Calculated properties

PBEsol gives In_Ge (3-fold site) in Ca3Pt2Rh2Ge4 in #12 (substitution level 1/12) an energy of substitution of 0.7 eV.

r2SCAN gives the (10-10) surface of Mg4Au3As in R-3m (4.0 Å film) a near-Fermi-level density of states (DOS, window half-width ≈ 0.2 eV) of 0.255 states/eV per atom.